{"compound": "ordered Zn2Ge0.5Si0.5O4", "space_group": "I-4", "method": "rigid-ion Morse (force field)", "lowest optical phonon frequency at Γ (imaginary shown as negative) [1/cm]": 108.6}
{"compound": "tetragonal lead titanate", "method": "GGA-PBE", "lowest optical phonon frequency at Γ (imaginary shown as negative) [1/cm]": 94.94, "average high-frequency dielectric constant": 6.150, "mean long-wavelength refractive index": 2.480, "birefringence (ne − no)": -0.065, "measured": "electronic permittivity = 6.25, refractive index = 2.75 (tetragonal, at 589 nm)"}
{"compound": "CrBO3", "space_group": "R-3c", "method": "LDA", "lowest optical phonon frequency at Γ (imaginary shown as negative) [1/cm]": 274.3}
{"compound": "indium monotelluride", "space_group": "R3m", "method": "PET-OMat-S+D3(BJ) (machine-learned potential)", "lowest optical phonon frequency at Γ (imaginary shown as negative) [1/cm]": 35.56}
{"compound": "CdZnSe2", "space_group": "P-4m2", "method": "LDA", "lowest optical phonon frequency at Γ (imaginary shown as negative) [1/cm]": 54.32}
{"compound": "Co2Cu", "space_group": "P-3m1", "method": "EAM (force field)", "lowest optical phonon frequency at Γ (imaginary shown as negative) [1/cm]": 102.8}
{"compound": "dhcp aluminum", "space_group": "P6_3/mmc", "system": "pressurized to 1.5 GPa", "method": "PET-OMAD-S (machine-learned potential)", "lowest optical phonon frequency at Γ (imaginary shown as negative) [1/cm]": 96.99}
{"compound": "zinc silicon nitride", "space_group": "P3m1", "system": "(0001) plane strained biaxially by +2.25%, remaining dimensions unchanged", "method": "GGA-PBEsol", "lowest optical phonon frequency at Γ (imaginary shown as negative) [1/cm]": 171.8}
{"compound": "alpha-quartz SiO2", "space_group": "P3221", "system": "-1% biaxial strain in the (0001) plane", "method": "GGA-PBE", "lowest optical phonon frequency at Γ (imaginary shown as negative) [1/cm]": 116.2, "average high-frequency dielectric constant": 2.442, "mean long-wavelength refractive index": 1.563, "birefringence (ne − no)": 0.013, "measured": "unstrained SiO2 (quartz, P3121): refractive index = 1.553 (at 589.3 nm, 293 K), size of the birefringence = 0.009 (amethyst quartz); unstrained SiO2 (α-quartz, P3121): electronic permittivity = 2.4"}
{"compound": "L12 Pt3Sn", "space_group": "Pm-3m", "method": "GGA-PBE", "lowest optical phonon frequency at Γ (imaginary shown as negative) [1/cm]": 83.46}
{"compound": "ZrVCl6", "space_group": "Fm-3m", "method": "GGA-PBE", "remark": "not the ground state", "lowest optical phonon frequency at Γ (imaginary shown as negative) [1/cm]": -62.38}
{"compound": "CrTaC2", "space_group": "P4/mmm", "method": "PET-OMat-S (machine-learned potential)", "lowest optical phonon frequency at Γ (imaginary shown as negative) [1/cm]": 109.8}
{"compound": "Mg2Cd2Zn3O7", "space_group": "R3m", "method": "SevenNet-0 (machine-learned potential)", "lowest optical phonon frequency at Γ (imaginary shown as negative) [1/cm]": 31.51}
{"compound": "Li3Ag", "space_group": "Fm-3m", "system": "(001) plane strained biaxially by +2.4%, remaining dimensions unchanged", "method": "MACE-MPA-0 (machine-learned potential)", "lowest optical phonon frequency at Γ (imaginary shown as negative) [1/cm]": 136.6}
{"compound": "Ti2TaVSi8", "space_group": "C222", "method": "PET-MAD-S 1.6 (machine-learned potential)", "lowest optical phonon frequency at Γ (imaginary shown as negative) [1/cm]": 167.5}
{"compound": "ordered Hf0.25Ti0.75O2", "space_group": "P-4m2", "method": "GGA-PBEsol", "lowest optical phonon frequency at Γ (imaginary shown as negative) [1/cm]": -119.8, "average high-frequency dielectric constant": 7.444}
{"compound": "rutile ruthenium dioxide", "system": "[001] axis strained by +1%, remaining dimensions unchanged", "method": "PET-MAD-S 1.6 (machine-learned potential)", "lowest optical phonon frequency at Γ (imaginary shown as negative) [1/cm]": 178.8}
{"compound": "LiPSe2", "space_group": "C2/m", "method": "PET-OMat-S (machine-learned potential)", "lowest optical phonon frequency at Γ (imaginary shown as negative) [1/cm]": 58.33}
{"compound": "ordered In0.25Ga0.75Te", "space_group": "P3m1", "system": "at the lattice parameters of InGa3Se4", "method": "PET-OMat-S+D3(BJ) (machine-learned potential)", "lowest optical phonon frequency at Γ (imaginary shown as negative) [1/cm]": 21.93}
{"compound": "gallium nitride", "method": "PBEsol+D3(BJ)", "lowest optical phonon frequency at Γ (imaginary shown as negative) [1/cm]": 128.2}
{"compound": "SrPbHf2O6", "space_group": "P4/mmm", "method": "SevenNet-l3i5 (machine-learned potential)", "lowest optical phonon frequency at Γ (imaginary shown as negative) [1/cm]": -91.46}
{"compound": "Al4P3N", "space_group": "Amm2", "method": "MACE-MPA-0 (machine-learned potential)", "lowest optical phonon frequency at Γ (imaginary shown as negative) [1/cm]": 111.0}
{"compound": "CaMgGe", "space_group": "F-43m", "system": "(111) plane strained biaxially by -3%, remaining dimensions unchanged", "method": "GGA-PBEsol", "lowest optical phonon frequency at Γ (imaginary shown as negative) [1/cm]": 217.1}
{"compound": "CdSe", "space_group": "Fm-3m", "system": "+1.2% uniaxial strain along [111]", "method": "GGA-PBEsol", "lowest optical phonon frequency at Γ (imaginary shown as negative) [1/cm]": 100.9}
{"compound": "LaAu", "space_group": "Cmcm", "method": "WC", "lowest optical phonon frequency at Γ (imaginary shown as negative) [1/cm]": 60.11}
{"compound": "TaTi3Ge4Si4", "space_group": "C2", "method": "PET-OMat-S (machine-learned potential)", "lowest optical phonon frequency at Γ (imaginary shown as negative) [1/cm]": 89.71}
{"compound": "GeNiSi", "space_group": "F-43m", "method": "GGA-PBEsol", "lowest optical phonon frequency at Γ (imaginary shown as negative) [1/cm]": 226.5}
{"compound": "ordered In0.5Al0.5N", "space_group": "P3m1", "system": "+1% biaxial strain parallel to (0001)", "method": "LDA", "lowest optical phonon frequency at Γ (imaginary shown as negative) [1/cm]": 148.9}
{"compound": "tin disulfide", "system": "nanosheet, in-plane strain: +3%, biaxial", "method": "GGA-PBEsol", "lowest optical phonon frequency at Γ (imaginary shown as negative) [1/cm]": 194.1}
{"compound": "BiSc2AlO6", "space_group": "R3", "method": "PET-OMat-S (machine-learned potential)", "lowest optical phonon frequency at Γ (imaginary shown as negative) [1/cm]": 107.0}
{"compound": "Mo4GaCP2", "space_group": "P-3m1", "method": "SevenNet-0 (machine-learned potential)", "lowest optical phonon frequency at Γ (imaginary shown as negative) [1/cm]": 67.90}
{"compound": "Y2ScTaO7", "space_group": "Cmmm", "method": "GGA-PBE", "lowest optical phonon frequency at Γ (imaginary shown as negative) [1/cm]": -207.4}